Compound & Case & Method & Remark & Result \\
\hline
Ga-Zn-O in the amorphous phase (Ga:Zn at. ratio 1:5) & O atom (bonded to 1 Ga and 3 Zn; 2.72 Å from the defect) at an O vacancy holding one H (charge -1; as H on metal; the missing O was bonded to 1 Ga and 3 Zn; nearest metals Zn at 1.6 Å, Zn at 2.2 Å, Zn at 2.2 Å, Ga at 2.3 Å and Zn at 3.3 Å) & HSE06 on r²SCAN geometries & such values missed their lab check; a learned potential made the glass; it may ionize in a larger cell; metals trap two of the electrons, and in HSE06 such forms are almost never as stable as charge +1; the sign means little, as η is near 1 & ¹⁷O C_Q -3.25 MHz \\
In-Zn-O in the amorphous phase (In:Zn at. ratio 2:1) & O atom (bonded to 3 In and 1 Zn; 2.69 Å from the defect) at interstitial H (charge +1; as a hydroxyl; nearest metals In at 2.6 Å, In at 2.6 Å, In at 2.7 Å, Zn at 2.8 Å and Zn at 2.9 Å) & DFT (r2SCAN) & such values missed their lab check; a learned potential made the glass & ¹⁷O C_Q 2.75 MHz; EFG asymmetry parameter η 0.33 \\
amorphous In-Ga-Zn-O (In:Ga:Zn = 3:2:1) & O atom (bonded to 3 In and 1 Ga; 3.86 Å from the defect) at interstitial H (charge +1; as a hydroxyl; nearest metals Ga at 2.5 Å, In at 2.7 Å, Zn at 2.8 Å, Ga at 3.1 Å and In at 3.1 Å) & LAK on r²SCAN geometries & such values missed their lab check; a learned potential made the glass; includes a lasting rearrangement of the glass & ¹⁷O C_Q 2.98 MHz \\
Ga-Zn-O in the amorphous phase (Ga:Zn at. ratio 1:1) & O atom (bonded to 3 Ga at 1.85 to 1.89 Å), defect-free, melt-quenched sample 6 & LAK on r²SCAN geometries & such values missed their lab check; a learned potential made the glass & ¹⁷O C_Q 6.01 MHz \\
amorphous In-Ga-Zn-O (In:Ga:Zn = 2:3:1) & O atom (bonded to 1 In, 2 Ga and 1 Zn; 3.25 Å from the defect) at interstitial H (charge -1; as a hydroxyl; nearest metals Ga at 2.4 Å, Ga at 2.5 Å, In at 2.6 Å, Ga at 2.7 Å and In at 2.9 Å) & LAK on r²SCAN geometries & such values missed their lab check; a learned potential made the glass; it may ionize in a larger cell; metals trap two of the electrons, and in HSE06 such forms are almost never as stable as charge +1 & ¹⁷O C_Q 1.51 MHz \\
amorphous In-Ga-Zn-O (In:Ga:Zn = 1:3:6) & O atom (bonded to 1 Ga and 2 Zn; 3.99 Å from the defect) at an O vacancy holding two H (charge 0; as two H on metals; the missing O was bonded to 1 Ga and 3 Zn; nearest metals Ga at 1.6 Å, Zn at 2.1 Å, Zn at 2.2 Å, Zn at 2.7 Å and Zn at 3.4 Å) & LAK on r²SCAN geometries & such values missed their lab check; a learned potential made the glass & ¹⁷O C_Q 5.44 MHz \\
amorphous In-Ga-Zn-O (In:Ga:Zn = 1:4:1) & O atom (bonded to 3 Ga; 2.66 Å from the defect) at interstitial H (charge -1; as a hydroxyl; nearest metals Ga at 2.4 Å, Zn at 2.4 Å, Ga at 2.5 Å, Ga at 2.5 Å and In at 2.8 Å) & LAK on r²SCAN geometries & such values missed their lab check; a learned potential made the glass; metals trap two of the electrons, and in HSE06 such forms are almost never as stable as charge +1 & ¹⁷O C_Q 5.73 MHz \\
amorphous Ga-Zn oxide (Ga:Zn = 2:1) & O atom (bonded to 2 Ga and 1 Zn; 2.91 Å from the defect) at an O vacancy (charge 0; the missing O was bonded to 2 Ga and 1 Zn; nearest metals Ga at 1.5 Å, Ga at 1.6 Å, Zn at 3.3 Å, Ga at 3.3 Å and Ga at 3.5 Å) & HSE06 on r²SCAN geometries & such values missed their lab check; a learned potential made the glass & ¹⁷O C_Q 3.34 MHz \\